Simulation summary

PBE+D3(BJ) gives ε-Au3In (remark: doubtful: it includes the strain energy of another functional's geometry) a formation energy from the elements of -0.12 eV atom⁻¹.

DFT-PBE gives the (11-20) surface of GeSi2 [P3m1] (5.9 Å film, hydrogen-capped) a valence band maximum below the vacuum level of 4.80 eV.

DFT-PBEsol predicts that phosphorus at the oxygen position (P_O) (site 7 of 8) in ordered Sn0.5Si0.5O2 [No. 4] (substitution level 1/16) has a total magnetic moment per cell of 1 Bohr magnetons and a largest on-site spin moment of 0.317 Bohr magnetons.

PBE+D3(BJ) predicts that bismuth at the tellurium position (Bi_Te) (site 1 of 2) in Pt3Se4Te2 [No. 156] (substitution level 1/8) has a substitution energy of 0.12 eV.

DFT-PBE gives the (100) surface plane of GaScO3 [No. 12] (slab thickness = 6.3 Å) an average nearest-neighbour interatomic distance of 1.900 Å, a slab thickness between the outermost nuclei of 4.199 Å and a minimum nearest-neighbour distance of 1.853 Å.

MACE-MPA-0 (machine-learned potential) predicts that the (100) surface plane of NiSi [No. 59] (slab thickness = 8.8 Å) (remark: doubtful) has a surface energy γ of 1.66 J/m².

DFT-PBE gives the (010) surface of orthorhombic Cu2GeSe3 [Imm2] (17.8 Å film) (remark: doubtful) a density of states within about 0.2 eV of the Fermi energy of 0.160 states/eV per atom.

Measurements on bulk SiC (cubic, F-43m) find a smallest direct gap of 6.0 eV (300 K). DFT-PBEsol gives the (10-10) surface plane of 4H-SiC (H-capped slab of thickness 5.3 Å) a calculated minimum vertical band gap of 3.033 eV.

SevenNet-l3i5 (machine-learned potential) predicts that a neutral S-on-Se antisite in a sheet of Ga2SeS (36-atom cell, from the pure elements) has a formation energy of -0.19 eV.

HSE06@PBE predicts that a neutral P-on-Ga antisite (site 2 of 2) in Ga3AlP4 [Pmm2] (32-atom cell) has a calculated largest spacing between adjacent energy levels near the Fermi level of 1.043 eV and a calculated E_gap (HOMO-LUMO) of 0.603 eV.

DFT-PBEsol gives the (11-20) surface plane of ordered In0.4Ga0.4Al0.2Sb [No. 160] (slab thickness = 6.8 Å) (remark: doubtful: the gap is so narrow that the bands may be crossed or inverted) a calculated band gap of 0.14 eV.

DFT-PBE predicts that a neutral vacancy on the zinc sublattice (V_Zn) in Na2MnZnSb2 [No. 115] (24 atoms per supercell, pure elements as reference) has a formation energy of 1.29 eV.

DFT-PBE gives ordered W0.5Mo0.5O3 [No. 4] a formation energy from the elements of -2.06 eV atom⁻¹.

DFT-PBEsol gives the (001) surface plane of Ti2NbCN2 [No. 71] (slab thickness = 18.3 Å) a WF of 3.29 eV.

DFT-HSE06 gives the (11-20) surface of InGaSb2 [P3m1] (6.8 Å film) an electron affinity χ of 4.19 eV.

DFT (LDA) predicts that the (10-10) surface plane of GaSn [No. 194] (slab thickness = 11.5 Å) has a WF of 4.22 eV.